- Ta7(P2O7)8 (P-1): DFT (r2SCAN) average partial charge on tantalum by Bader partitioning 3.01 e, average partial charge on phosphorus by Bader partitioning 3.90 e, average partial charge on oxygen by Bader partitioning -1.49 e
- F6NaVZn (P-31c, no. 163): r²SCAN+U average partial charge on sodium by Bader partitioning 0.92 e, average partial charge on zinc by Bader partitioning 1.51 e, average partial charge on vanadium by Bader partitioning 2.12 e, average partial charge on fluorine by Bader partitioning -0.76 e
- NiSc4Zn (F-43m, no. 216): DFT (r2SCAN) average partial charge on scandium by Bader partitioning 1.18 e, average partial charge on nickel by Bader partitioning -2.65 e, average partial charge on zinc by Bader partitioning -1.64 e
- Fe5Hf6Mn (Immm, no. 71): DFT (r2SCAN) average partial charge on hafnium by Bader partitioning 1.31 e, average partial charge on manganese by Bader partitioning -1.09 e, average partial charge on iron by Bader partitioning -1.35 e
- GaSn5Te6 (C2/m, no. 12): r²SCAN+rVV10 average partial charge on gallium by Bader partitioning 0.46 e, average partial charge on tin by Bader partitioning 0.68 e, average partial charge on tellurium by Bader partitioning -0.65 e
- MnPS (P21/c, no. 14): DFT (r2SCAN) average partial charge on manganese by Bader partitioning 0.96 e, average partial charge on phosphorus by Bader partitioning -0.20 e, average partial charge on sulfur by Bader partitioning -0.76 e
- B7CsH2O12 (C2/c, no. 15): DFT (r2SCAN) average partial charge on cesium by Bader partitioning 0.93 e, average partial charge on hydrogen by Bader partitioning 0.64 e, average partial charge on boron by Bader partitioning 2.43 e, average partial charge on oxygen by Bader partitioning -1.60 e
- Sb2VZr5 (I4/mcm, no. 140): DFT (r2SCAN) average partial charge on zirconium by Bader partitioning 0.93 e, average partial charge on vanadium by Bader partitioning -1.26 e, average partial charge on antimony by Bader partitioning -1.70 e
- Br2FU (R3m, no. 160): r²SCAN+rVV10 average partial charge on uranium by Bader partitioning 2.16 e, average partial charge on bromine by Bader partitioning -0.67 e, average partial charge on fluorine by Bader partitioning -0.82 e
- La7N2Zn3 (Cmmm, no. 65): DFT (r2SCAN) average partial charge on lanthanum by Bader partitioning 1.13 e, average partial charge on zinc by Bader partitioning -1.41 e, average partial charge on nitrogen by Bader partitioning -1.84 e
- Ca2Ni3RhSn4 (P-4m2, no. 115): DFT (r2SCAN) average partial charge on calcium by Bader partitioning 1.42 e, average partial charge on nickel by Bader partitioning -0.59 e, average partial charge on rhodium by Bader partitioning -0.88 e, average partial charge on tin by Bader partitioning -0.05 e
- Mg3P2Rh5 (P4/mbm, no. 127): DFT (r2SCAN) average partial charge on magnesium by Bader partitioning 1.62 e, average partial charge on rhodium by Bader partitioning -0.89 e, average partial charge on phosphorus by Bader partitioning -0.20 e